{"compound": "4H-SiC", "space_group": "P63mc", "system": "O on C's site next to a vacancy of Si, 4H polytype, charge +1, spin 3/2, on the hexagonal site of C and the quasi-cubic site of Si, about Cs symmetry, nucleus: Si with 4 C at 1.85 to 1.89 Å, 1.85 Å from the atom with the most spin, mean of 4 alike", "method": "DD-PBE0 on HSE06 geometries", "remark": "a state with opposed spins is lower; not HSE06's ground state; the isotropic part lacks core polarization", "²⁹Si isotropic hf coupling (Axx + Ayy + Azz)/3 [MHz]": 9.80, "²⁹Si anisotropic hyperfine parameter b (with A∥ = a + 2b) [MHz]": 0.24}
{"compound": "diamond cubic Si", "system": "Cl at a substitutional site, charge +2, spin 1/2, about C2v symmetry, nucleus: Si with 4 Si at 2.35 to 2.36 Å, 5.68 Å from the atom with the most spin, mean of 2 alike", "method": "DD-PBE0 on HSE06 geometries", "remark": "the isotropic part lacks core polarization", "²⁹Si isotropic hf coupling (Axx + Ayy + Azz)/3 [MHz]": -11.2, "²⁹Si anisotropic hyperfine parameter b (with A∥ = a + 2b) [MHz]": -0.49}
{"compound": "β-Si3N4", "system": "N-site Ge, charge +2, spin 1/2, on the N site with 3 Si at a mean 1.73 Å, about C1 symmetry, nucleus: Si with 3 N at 1.69 to 1.72 Å and 1 Ge at 2.23 Å, 2.23 Å from the atom with the most spin", "method": "PBEsol on HSE06 geometries", "remark": "this charge is never the stable one; the isotropic part lacks core polarization", "²⁹Si isotropic hf coupling (Axx + Ayy + Azz)/3 [MHz]": -15.3, "²⁹Si anisotropic hyperfine parameter b (with A∥ = a + 2b) [MHz]": -3.57}
{"compound": "α-quartz SiO2", "space_group": "P3221", "system": "interstitial F, charge 0, spin 1/2, about C1 symmetry, nucleus: Si with 4 O at 1.60 to 1.68 Å, 1.68 Å from the atom with the most spin", "method": "PBEsol on HSE06 geometries", "remark": "the isotropic part lacks core polarization", "²⁹Si isotropic hf coupling (Axx + Ayy + Azz)/3 [MHz]": 27.6, "²⁹Si anisotropic hyperfine parameter b (with A∥ = a + 2b) [MHz]": -0.56}